DFT results

Compound; Space group; System; Method; Remark; Substitutional energy [eV]
hexagonal La₂RuCo₃; P6₃/mmc; Ir at the Ru position (Ir_Ru), on 1 of 6 sublattice sites; vdW-DF2; -; -0.9
Sr2Pt6BSb; R-3m; Ga substituting for B, 1 in 4; DFT-PBEsol; doubtful; 1.5
tetragonal SnGe₂Si₅; I4̄2m; Al at the Si position (Al_Si) (next to 4 Si), on 1 of 25 sublattice sites; DFT-r2SCAN; -; 0.8
orthorhombic Cd₅ZnSe₅Te; Pmm2; Sb at the Cd position (Sb_Cd) (site 5 of 5), on 1 of 10 sublattice sites; WC; doubtful: it includes the strain energy of another functional's geometry; 2.3
orthorhombic Ti₅GeSi₂; Fmmm; As at the Si position (As_Si), on 1 of 8 sublattice sites; PET-OMat-S (machine-learned potential); -; -0.4
hexagonal TiSiC₂; P6₃mc; Ga at the Si position (Ga_Si), on 1 of 8 sublattice sites; DFT-PBEsol; -; 2.2
L10 CoPt; P4/mmm; Mo at the Co position (Mo_Co), on 1 of 16 sublattice sites; DFT-r2SCAN; -; -0.3
ThSiSe; I4/mmm; In substituting for Si, 1 in 10; GAM; doubtful: it includes the strain energy of another functional's geometry; 0.8
rhombohedral LaCu₃S₃; R3̄; N at the S position (N_S), on 1 of 12 sublattice sites; N12; doubtful: it includes the strain energy of another functional's geometry; 3.0
rhombohedral Na₂TcI₆; R3̄; Te at the I position (Te_I), on 1 of 24 sublattice sites; DFT (LDA); doubtful: it includes the strain energy of another functional's geometry; 1.0
Cu2GeTe3; Cm; Sn substituting for Ge, 1 in 5; DFT-r2SCAN; -; -0.3
Zr₃AlC₂ MAX phase; -; Hf at the Zr position (Hf_Zr) (3-fold site), on 1 of 24 sublattice sites; DFT-PBEsol; -; -0.1